Calculated properties

Formula, Space group, Case, Functional, Remark, Result
4H-SiC, -, S incorporated on the C sublattice neighboring antisite C on the Si sublattice, HSE06, C_Si–S_C can rearrange into a lower defect, "E_bind (EF at midgap, > 0 is attractive) 0.89 eV; E_bind (EF at the CBM, > 0 is attractive) 2.32 eV; E_bind (neutral defects, > 0 is attractive) 2.32 eV"
HfZrO4, No. 7, "Sc incorporated on the Hf sublattice neighboring Ga incorporated on the Hf sublattice, an ordered alloy", HSE06, the host may rearrange around Ga_Hf–Sc_Hf(+1); a lower state of Ga_Hf–Sc_Hf(+1) may be missing; the host may rearrange around Ga_Hf(+1); the host may rearrange around Sc_Hf(+1), "E_bind (Fermi level at the host's own trapped hole's level, > 0 is attractive) 0.91 eV"
monoclinic HfO2, -, interstitial F neighboring Ba incorporated on the Hf sublattice, HSE06, Ba_Hf–F_i can rearrange into a lower defect; F_i can rearrange into a lower defect, "E_bind (EF at midgap, > 0 is attractive) 0.53 eV; E_bind (EF at the CBM, > 0 is attractive) 0.53 eV"
Ge, -, vacancy neighboring substitutional Ga, r2SCAN, -, "E_bind ((Ga_Ge–V_Ge)⁻ formed from Ga_Ge⁻ + V_Ge⁰, > 0 is attractive) 0.34 eV; E_bind ((Ga_Ge–V_Ge)²⁻ formed from Ga_Ge⁻ + V_Ge⁻, > 0 is attractive) 0.19 eV; E_bind ((Ga_Ge–V_Ge)³⁻ formed from Ga_Ge⁻ + V_Ge²⁻, > 0 is attractive) -0.02 eV"
diamond cubic Si, Fd-3m, interstitial C next to interstitial F, HSE06, -, "E_bind ((C_i–F_i)⁰ formed from C_i⁻ + F_i⁺, > 0 is attractive) 2.08 eV; E_bind ((C_i–F_i)⁻ formed from C_i⁰ + F_i⁻, > 0 is attractive) 1.93 eV"
β-Ga2O3, C2/m, vacancy of Ga next to interstitial H, PBE0, v_Ga–H_i can rearrange into a lower defect; v_Ga can rearrange into a lower defect, "E_bind ((V_Ga–H_i)²⁻ formed from V_Ga³⁻ + H_i⁺, > 0 is attractive) 2.30 eV"
wurtzite GaN, P63mc, P on N's site next to Si on Ga's site, HSE06, -, "E_bind ((P_N–Si_Ga)⁺ formed from P_N⁰ + Si_Ga⁺, > 0 is attractive) -0.04 eV"
α-quartz SiO2, -, S incorporated on the O sublattice neighboring C incorporated on the O sublattice, r2SCAN, C_O–S_O(+3) may not be converged, "E_bind ((C_O–S_O)³⁺ formed from C_O²⁺ + S_O⁺, > 0 is attractive) 0.86 eV"
ZrSiO4, I41/amd, Al on Si's site next to Y on Zr's site, PBE0, the host may rearrange around Al_Si–Y_Zr(+1), "E_bind ((Al_Si–Y_Zr)⁺ formed from Al_Si⁺ + Y_Zr⁰, > 0 is attractive) 0.16 eV"
monoclinic ZrO2, -, O vacancy neighboring Al incorporated on the Zr sublattice, PBE0, -, "E_bind ((Al_Zr–V_O)²⁺ formed from Al_Zr⁰ + V_O²⁺, > 0 is attractive) 0.98 eV; E_bind ((Al_Zr–V_O)⁺ formed from Al_Zr⁻ + V_O²⁺, > 0 is attractive) 1.20 eV; E_bind ((Al_Zr–V_O)⁰ formed from Al_Zr⁻ + V_O⁺, > 0 is attractive) 0.63 eV; E_bind ((Al_Zr–V_O)⁻ formed from Al_Zr⁻ + V_O⁰, > 0 is attractive) 0.10 eV"
ZnO, -, Zn vacancy neighboring a Zn vacancy, PBE0, v_Zn–v_Zn(-4) may not be converged, "E_bind ((V_Zn–V_Zn)⁴⁻ formed from V_Zn²⁻ + V_Zn²⁻, > 0 is attractive) -1.42 eV"
InGaZnO4, P2/m, "Hf on In's site next to a vacancy of Zn, an ordered alloy", PBE0, -, "E_bind ((Hf_In–V_Zn)⁻ formed from Hf_In⁺ + V_Zn²⁻, > 0 is attractive) 0.92 eV"
α-Al2O3, R-3c, Ge on Al's site next to Mg on Al's site, HSE06, -, "E_bind (EF at the VBM, > 0 is attractive) -0.18 eV; E_bind (EF at midgap, > 0 is attractive) 0.60 eV; E_bind (neutral defects, > 0 is attractive) 5.85 eV"
AlN, -, Al vacancy neighboring Mg incorporated on the Al sublattice, HSE06, Mg_Al–v_Al(+2) can rearrange into a lower defect; the host may rearrange around Mg_Al–v_Al(+2); Mg_Al–v_Al can rearrange into a lower defect; v_Al can rearrange into a lower defect, "E_bind ((Mg_Al–V_Al)²⁺ formed from Mg_Al⁰ + V_Al⁺ + h⁺, > 0 is attractive) 0.53 eV"
hexagonal La2O3, No. 164, native O interstitial neighboring interstitial H, PBE0, the host may rearrange around H_i–O_i(-3); H_i–O_i(-3) may not be converged, "E_bind ((H_i–O_i)³⁻ formed from H_i⁻ + O_i²⁻, > 0 is attractive) 0.20 eV"
2H-MoS2, -, interstitial H neighboring Cl incorporated on the S sublattice, HSE06, -, "E_bind (EF at the VBM, > 0 is attractive) -0.18 eV; E_bind (EF at midgap, > 0 is attractive) 0.14 eV; E_bind (EF at the CBM, > 0 is attractive) 0.55 eV; E_bind (neutral defects, > 0 is attractive) 0.54 eV"
rutile TiO2, No. 136, interstitial H neighboring a Ti vacancy, r2SCAN, sensitive to the host's soft mode, "E_bind ((V_Ti–H_i)³⁻ formed from V_Ti⁴⁻ + H_i⁺, > 0 is attractive) 0.63 eV"
bixbyite In2O3, No. 206, native O interstitial neighboring a native O interstitial, PBE0, -, "E_bind ((O_i–O_i)²⁺ formed from O_i⁺ + O_i⁺, > 0 is attractive) -0.06 eV; E_bind ((O_i–O_i)⁺ formed from O_i⁰ + O_i⁺, > 0 is attractive) 0.27 eV; E_bind ((O_i–O_i)⁰ formed from O_i⁰ + O_i⁰, > 0 is attractive) 0.20 eV; E_bind ((O_i–O_i)²⁻ formed from O_i²⁻ + O_i⁰, > 0 is attractive) 0.33 eV"
cubic BAs, -, As vacancy neighboring Si incorporated on the As sublattice, HSE06, Si_As–v_As(-2) can rearrange into a lower defect; v_As(-1) can rearrange into a lower defect, "E_bind ((Si_As–V_As)²⁻ formed from Si_As⁻ + V_As⁻, > 0 is attractive) -0.41 eV"
HfSiO4, No. 141, F incorporated on the O sublattice neighboring Al incorporated on the Si sublattice, HSE06, Al_Si–F_O(-2) has rearranged away from the named sites; the host may rearrange around Al_Si–F_O(-2); the host may rearrange around F_O(-1), "E_bind (EF at the CBM, > 0 is attractive) -0.73 eV"
rutile SnO2, -, Sn vacancy neighboring F incorporated on the O sublattice, HSE06, F_O–v_Sn(+2) can rearrange into a lower defect; the host may rearrange around F_O–v_Sn(+2); a lower state of F_O–v_Sn(+2) may be missing; F_O–v_Sn can rearrange into a lower defect; v_Sn(0) can rearrange into a lower defect; the host may rearrange around v_Sn(0); v_Sn can rearrange into a lower defect, "E_bind (EF at the VBM, > 0 is attractive) 2.46 eV"